| compound | case | theory | remark | overall mean magnitude of the ⁷¹Ga NMR quadrupolar coupling C_Q [MHz] | average absolute ⁷¹Ga NQCC (C_Q) across the 21 sites bonded to 4 O atoms [MHz] | average absolute ⁷¹Ga NQCC (C_Q) across the 3 sites bonded to 5 O atoms [MHz] |
|---|---|---|---|---|---|---|
| amorphous phase of InGaZnO$_{4}$ (3 K/ps quench) | 24 Ga atoms, pristine structure from quench run 2 | r2SCAN with semicore states | such values missed their lab check; a learned potential made the glass | 19.1 | 18.7 | 21.8 |